Simulation summary

PBE0-D3(BJ)/SMD//B3LYP-D4 run on Si–O bond cleavage in Si(OH)2F-OSi(OH)3 (a cluster model of SiO2) by HF in aqueous solution, microsolvated with 1 extra H2O, 1 mol·L⁻¹ etchant, associative (via adduct) (remark: this method missed its lab check; the change with temperature is unreliable) finished: per-bond log10 TST rate (rate in s⁻¹) for 1 M etchant at T = 80 °C = 3.1
LC-ωPBE-D3(BJ)/SMD//B3LYP-D4 run on aqueous cleavage of the Ge-Ge bond of Ge(OGeH3)2(GeH3)-GeH3 (a cluster model of germanium under its native oxide) by HF, 1 M etchant, 3 more waters treated explicitly, associative channel (remark: this method missed its lab check; the change with temperature is unreliable; rough, as its top isn't a saddle; ωB97M-V's barriers for Ge and SiGe are far above those from measured etch rates) finished: per-bond log10 TST rate (rate in s⁻¹) for 1 M etchant at T = 80 °C = -10.0
r²SCAN-D4/SMD//B3LYP-D4 run on the aqueous oxidation of the Ge-Si bond of Ge(SiH3)(OH)F-SiH3 (a cluster model of SiGe) by H2O2, 3 further explicit waters, etchant at 1 mol/L, multistep oxidation (remark: this method missed its lab check; the change with temperature is unreliable; rough, as its top isn't a saddle; ωB97M-V's barriers for Ge and SiGe are far above those from measured etch rates) finished: per-bond log10 TST rate (rate in s⁻¹) for 1 M etchant at T = 80 °C = 2.7
r²SCAN-D4/SMD//B3LYP-D4 run on reaction of the HF2⁻ anion with Si(GeH3)(OH)2–GeH3 (model compound for SiGe) that cleaves the Si–Ge linkage in water, 1 M etchant, 6 more waters treated explicitly, associative channel (remark: this method missed its lab check; the change with temperature is unreliable; ωB97M-V's barriers for Ge and SiGe are far above those from measured etch rates) finished: per-bond log10 TST rate (rate in s⁻¹) for 1 M etchant at T = 80 °C = 4.2
LC-ωPBE-D3(BJ)/SMD//B3LYP-D4 run on Si-Si bond-breaking attack of HF2⁻(aq) on the Si(OH)3-SiF3 cluster model of silicon, 1 M etchant, 3 more waters treated explicitly, associative channel (remark: this method missed its lab check; the change with temperature is unreliable) finished: per-bond log10 TST rate (rate in s⁻¹) for 1 M etchant at T = 80 °C = 6.2
r²SCAN-D4/SMD//B3LYP-D4 run on Hf–N bond scission by HF(aq) in the HfF3-NH2 cluster model of an oxidized Hf nitride surface, 3 additional explicit water molecules, 1 M etchant, pathway in which the metal first binds the incoming group (remark: this method missed its lab check; the change with temperature is unreliable; the metal has fewer neighbors than in many solids, so may react far more easily than its film; the metal may hold too few waters; ωB97M-V's barriers on metals are below measured ones) finished: per-bond log10 TST rate (rate in s⁻¹) for 1 M etchant at T = 80 °C = 6.0
r²SCAN-D4/SMD//B3LYP-D4 run on breaking of the Si-Ge bond in a cluster model of SiGe, Si(GeH3)3-GeH3, by HF with H3O⁺ participation in the aqueous phase, direct reaction with 1 M pre-associated etchant without forming an adduct, 3 extra explicit solvent waters (remark: this method missed its lab check; the change with temperature is unreliable; ωB97M-V's barriers for Ge and SiGe are far above those from measured etch rates) finished: log10 of the pseudo-first-order Eyring rate constant per bond in s⁻¹ at 80 °C and 1 mol/L preassociated etchant = -10.9
LC-ωPBE-D3(BJ)/SMD//B3LYP-D4 run on the aqueous cleavage of the Si-C bond of Si(OH)F2-CH3 (a cluster model of a low-k organosilicate) by F⁻ with NH4⁺, 3 further explicit waters, etchant at 1 mol/L, its parts already together, associative path (remark: this method missed its lab check; the change with temperature is unreliable) finished: log10 of the pseudo-first-order Eyring rate constant per bond in s⁻¹ at 80 °C and 1 mol/L preassociated etchant = -11.6
r²SCAN-D4/SMD//B3LYP-D4 run on the aqueous cleavage of the Ga-O bond of GaF2(H2O)-OGa(OH)2(H2O) (a cluster model of Ga2O3) by HCl, 3 further explicit waters, etchant at 1 mol/L, its parts already together, a path on which the metal first binds the new group (remark: this method missed its lab check; the change with temperature is unreliable; the metal has fewer neighbors than in many solids, so may react far more easily than its film; the metal may hold too few waters; ωB97M-V's barriers on metals are below measured ones; forms with a further bridge, which can be much lower, were left out) finished: log10 of the pseudo-first-order Eyring rate constant per bond in s⁻¹ at 80 °C and 1 mol/L preassociated etchant = 7.5
ωB97M-V/C-PCM//B3LYP-D4 run on oxalic acid etching of the Zn-O bond of the Zn(OH)(H2O)2-OIn(OH)2(H2O) cluster (model of an In, Ga, Zn or Sn oxide, e.g. IGZO or ITO) in water, 3 additional explicit water molecules, 1 M etchant, pathway in which the metal first binds the incoming group (remark: this method missed its lab check; the change with temperature is unreliable; the metal has fewer neighbors than in many solids, so may react far more easily than its film; the metal may hold too few waters; ωB97M-V's barriers on metals are below measured ones; forms with a further bridge, which can be much lower, were left out) finished: per-bond log10 TST rate (rate in s⁻¹) for 1 M etchant at T = 80 °C = 9.4
PBE0-D3(BJ)/SMD//B3LYP-D4 run on the aqueous cleavage of the Si-O bond of Si(CH2OH)(OH)2-OSiH3 (a cluster model of a low-k film or a silane's monolayer) by F⁻, 3 further explicit waters, etchant at 1 mol/L, associative path (remark: this method missed its lab check; the change with temperature is unreliable) finished: per-bond log10 TST rate (rate in s⁻¹) for 1 M etchant at T = 80 °C = 3.3
r²SCAN-D4/SMD//B3LYP-D4 run on Si-O acid hydrolysis step in wet etching of Al silicate with aqueous H3O⁺ (cluster model Si(OH)3-OAl(OH)2(H2O)), 1 M etchant, 3 more waters treated explicitly, associative channel (remark: this method missed its lab check; the change with temperature is unreliable; the metal has fewer neighbors than in many solids, so may react far more easily than its film; the metal may hold too few waters; forms with a further bridge, which can be much lower, were left out) finished: per-bond log10 TST rate (rate in s⁻¹) for 1 M etchant at T = 80 °C = 3.0, per-bond log10 TST rate (rate in s⁻¹) for 1 M etchant at T = 160 °C = 4.4